Calculated properties

HISS run on near-interface Ge vacancy in HfO2/Ge(001), 1.8 Å inside the Ge from Ge/HfO2 interface 1 (top (001) face of Ge), site with 4 bonds to Ge (remark: one site in one model; a metastable level in HSE06; includes a wider rearrangement of the stack; not converged with the cell's size; the same calculation in HSE06 missed its lab check) finished: ε(0/-1) − E_VBM, Ge = 0.27 eV, ε(-1/-2) − E_VBM, Ge = 0.62 eV